Simulation summary

- Zr4AuCu (space group I422): EAM (force field) C11 112.9 GPa, C12 117.6 GPa, C13 94.00 GPa, C33 150.0 GPa, C44 30.59 GPa
- Tl2Ti2O7 (space group C2/m): DFT-LDA (remark: doubtful: it includes the strain energy of another functional's geometry) ΔE_f -2.25 eV/atom
- Sr4AgCu3 (space group Pmm2), uniaxial ε_[100] = +1%, ε_⊥ = 0: vdW-DF electronic density of states near the Fermi level (within about 0.2 eV) 0.547 states/eV per atom
- NaH3NBr (space group P2_1): DFT (PBEsol) calculated band gap 4.06 eV
- TaNiB (space group Cmcm), under 8 GPa: BEEF-vdW electronic density of states near the Fermi level (within about 0.2 eV) 0.345 states/eV per atom
- Ag2TcF6 (space group P-3m1): DFT (PBEsol) average volume per atom 12.6 A^3/atom
- CdZn7Te8 (space group P3m1): DFT (PBEsol) average volume per atom 28.7 A^3/atom
- Pd2Pt6In (space group Imm2), biaxially strained by +2.25% in the (100) plane, cell otherwise fixed: r2SCAN+SOC calculated band gap 0.00 eV